Calculated properties

Tl₃U₃ZrS₈ (R-3m) by r2SCAN+rVV10 → mean atomic volume 27.3 Å³/atom
TiPS (Immm) by DFT (r2SCAN) → main component V_zz of the EFG tensor at Ti -1.37 ×10²¹ V/m², titanium electric field gradient (EFG) asymmetry parameter 0.16, Ti quadrupolar coupling constant C_Q (absolute value) 8.16 MHz, max. NQR freq. (Ti) 1.74 MHz, main component V_zz of the EFG tensor at P 6.97 ×10²¹ V/m², phosphorus electric field gradient (EFG) asymmetry parameter 0.50
Nb₂Te (P4/nmm) by r2SCAN+rVV10 → real part of the dielectric function at 633 nm 1.8, optical dielectric constant (imaginary part, 633 nm) 24
CsCoZrSe3 (P21/m) by r2SCAN+rVV10 → main component V_zz of the EFG tensor at Cs -9.26 ×10²¹ V/m², cesium electric field gradient (EFG) asymmetry parameter 0.52, Cs quadrupolar coupling constant C_Q (absolute value) 0.768 MHz, max. NQR freq. (Cs) 0.160 MHz, main component V_zz of the EFG tensor at Co 2.51 ×10²¹ V/m², cobalt electric field gradient (EFG) asymmetry parameter 0.11
stannite-type Cu₂CoSnS₄ by hybrid DFT (HSE06) → calculated energy gap 1.53 eV
FeGeOTe (P2₁2₁2₁) by hybrid DFT (HSE06) → calculated E_g (direct) 0.20 eV, bandgap calculated with spin–orbit coupling (SOC) 0.15 eV
Ba₅Dy₈Zn₄O₂₁ (I4/m) by DFT (r2SCAN) → shortest Zn–O bond length 1.97 Å, shortest Dy–O bond length 2.28 Å, shortest Ba–O bond length 2.65 Å
La14YMg (Amm2) by DFT (r2SCAN) → plasma energy 1.64 eV, square root of the mean-square Fermi velocity 1.74 ×10⁵ m/s, electrical resistivity times electron MFP 34.7 ×10⁻¹⁶ Ω m², lowest plasma frequency ω_p 1.49 eV, largest intraband plasma frequency 1.90 eV, best-axis ρλ 27.7 ×10⁻¹⁶ Ω m²